formula	symmetry	system	functional	remark	result
MoNbSe4	Cm, monoclinic	neutral niobium antisite on the molybdenum site (Nb_Mo), simulation box of 36 atoms	PBE+D3(BJ)	doubtful	density of states N(E) averaged over approximately E_F ± 0.4 eV 0.496 states/eV per atom
S4VW	-	neutral vacancy on the sulfur sublattice (v_S) (next to 2 V and 1 W) in a sheet, simulation box of 36 atoms	GGA-PBEsol	-	density of states N(E) averaged over approximately E_F ± 0.4 eV 0.395 states/eV per atom
TiZr2NbO8	Pmmm	-	revPBE	doubtful	density of states N(E) averaged over approximately E_F ± 0.4 eV 0.289 states/eV per atom; near-E_F spin polarization 41.74 %
Ti2SiGe	Pm	As substituting for Si (site 1 of 4), 1 in 8	optB88-vdW	-	density of states N(E) averaged over approximately E_F ± 0.4 eV 0.589 states/eV per atom
PdPtSi	I-4m2, tetragonal	-	r2SCAN+rVV10	-	density of states N(E) averaged over approximately E_F ± 0.4 eV 0.379 states/eV per atom
HfN2Zr	Pm, monoclinic	carbon substituting for nitrogen (C_N) (site 2 of 6), 16.7% C doping	r²SCAN	-	density of states N(E) averaged over approximately E_F ± 0.4 eV 0.281 states/eV per atom
BiO4Re	Cmcm, orthorhombic	neutral carbon in an interstitial position (C_i), simulation box of 24 atoms	TPSS	doubtful: the average over energy may be far from the value at the Fermi level itself, and can even change the other way	density of states N(E) averaged over approximately E_F ± 0.4 eV 0.148 states/eV per atom
PtAuZn2Ge2	R3m	Al substituting for Ge (next to 1 Au, 3 Pt and 6 Zn), 1 in 8	GGA-PBE	-	density of states N(E) averaged over approximately E_F ± 0.4 eV 0.379 states/eV per atom
Zr3Cu4Si2	P31m	-	LDA	-	density of states N(E) averaged over approximately E_F ± 0.4 eV 0.412 states/eV per atom
NbS2Se6W3	P3m1, trigonal	neutral vacancy on the selenium sublattice (V_Se) (site 5 of 6), simulation box of 36 atoms	rev-vdW-DF2	-	density of states N(E) averaged over approximately E_F ± 0.4 eV 0.280 states/eV per atom
Nb3Si8Ti5	Cmmm, orthorhombic	neutral vacancy on the niobium sublattice (V_Nb) (next to 2 Nb, 8 Si and 2 Ti), simulation box of 32 atoms	r²SCAN	-	density of states N(E) averaged over approximately E_F ± 0.4 eV 0.594 states/eV per atom
PtPd3Ni2Si3	Amm2	-	GGA-PBEsol	-	density of states N(E) averaged over approximately E_F ± 0.4 eV 0.225 states/eV per atom
Co2Fe3Ni	P4/mmm, tetragonal	copper substituting for iron (Cu_Fe) (8-fold site), 16.7% Cu-doped, under -3% (001) epitaxial strain	r²SCAN	-	density of states N(E) averaged over approximately E_F ± 0.4 eV 0.656 states/eV per atom; near-E_F spin polarization -60.36 %; cell spin magnetic moment 23.35 Bohr magnetons; maximum local spin moment 3.025 Bohr magnetons
AsBiCaZn2	P3m1, trigonal	-	PW91	-	density of states N(E) averaged over approximately E_F ± 0.4 eV 0.101 states/eV per atom
cubic O3Re	-	neutral vacancy on the rhenium sublattice (V_Re), simulation box of 32 atoms	GGA-PBEsol	-	density of states N(E) averaged over approximately E_F ± 0.4 eV 0.419 states/eV per atom
CSi3	P3m1, trigonal	phosphorus substituting for carbon (P_C), 11.1% P doping	GFN1-xTB (tight binding)	-	density of states N(E) averaged over approximately E_F ± 0.4 eV 0.153 states/eV per atom
CoFe2Ni2	Cm, monoclinic	manganese substituting for iron (Mn_Fe) (next to 2 Co, 4 Fe and 6 Ni), 25% Mn doping	r²SCAN	doubtful: the average over energy may be far from the value at the Fermi level itself, and can even change the other way	density of states N(E) averaged over approximately E_F ± 0.4 eV 0.770 states/eV per atom
Ti2ZrNbSi8	Cm	-	AM05	-	density of states N(E) averaged over approximately E_F ± 0.4 eV 0.352 states/eV per atom
Ge3Pt8Si5	Pm, monoclinic	neutral vacancy on the platinum sublattice (V_Pt) (site 1 of 6), simulation box of 32 atoms	GGA-PBE	-	density of states N(E) averaged over approximately E_F ± 0.4 eV 0.285 states/eV per atom
Pt4STe7	P3m1, trigonal	-	LDA	-	density of states N(E) averaged over approximately E_F ± 0.4 eV 0.380 states/eV per atom
ReS3SeW	P3m1, trigonal	-	PBE+D3(BJ)	-	density of states N(E) averaged over approximately E_F ± 0.4 eV 0.368 states/eV per atom
S2Se2TiZr	P-3m1, trigonal	neutral vacancy on the zirconium sublattice (V_Zr), simulation box of 24 atoms	r2SCAN+rVV10	-	density of states N(E) averaged over approximately E_F ± 0.4 eV 0.439 states/eV per atom
HfSe3TeZr	P3m1, trigonal	neutral vacancy on the hafnium sublattice (V_Hf), simulation box of 24 atoms	revTPSS	-	density of states N(E) averaged over approximately E_F ± 0.4 eV 0.232 states/eV per atom
Ge5Si6Sn	P3m1, trigonal	-	GGA-PBEsol	-	density of states N(E) averaged over approximately E_F ± 0.4 eV 0.085 states/eV per atom